First-principles data

Compound	Symmetry	System	Theory	Remark	Result
La3IrNi2Sn3	P-62m, no. 189	(10-10)-oriented surface, 19.2 Å thick layer	r2SCAN+rVV10	-	DOS within ~0.2 eV of E_F 0.438 states/eV per atom
NbW3Si8	P4/mmm, no. 123	antimony dopant on a silicon site (Sb_Si) (site 4 of 4), substitution level 1/32	r2SCAN	-	cell parameter a 3.238 Å; c-axis length 15.88 Å; avg. dopant–NN distance (10 neighbors) 2.739 Å; volume change per atom 1.356 %
6H-Ba4Ta2O9	P6_3/m, no. 176	lead dopant on a tantalum site (Pb_Ta), substitution level 1/4	r2SCAN+rVV10	-	theoretical widest band gap in the vicinity of the Fermi level 3.268 eV; theoretical ε(lowest unoccupied) − ε(highest occupied) 0.000 eV
zinc blende BP	-	Cu incorporated on the B sublattice, 6.25% Cu	r2SCAN	doubtful: the moment doesn't fit the electron count, so bands are partly filled on this k-mesh	total spin magnetic moment of the cell 0.717 Bohr magnetons; largest atomic spin magnetic moment 0.133 Bohr magnetons
Fe2CoPtNi8	P2/m, no. 10	molybdenum dopant on an iron site (Mo_Fe), substitution level 1/4	PBEsol	-	DOS within ~0.4 eV of E_F 1.149 states/eV per atom; spin polarization ratio near the Fermi energy -34.59 %; total spin magnetic moment of the cell 18.26 Bohr magnetons; largest atomic spin magnetic moment 2.832 Bohr magnetons
Sc3CuAl2	P4/mmm, no. 123	-	SevenNet-0 (machine-learned potential)	-	elastic stiffness constant C44 29.70 GPa; Poisson's ratio (Voigt–Reuss–Hill average) 0.388; polycrystalline longitudinal sound velocity 4.622 km/s; polycrystalline shear wave velocity 1.981 km/s; θ_D from the mean sound velocity 251.0 K
SnGe	P21	-	HSE06	-	theoretical VBM–CBM gap 0.4 eV
Fe5Si	P-3m1	(11-20) surface, 7.9 Å film	HSE06	-	net magnetization 2.3 μB/atom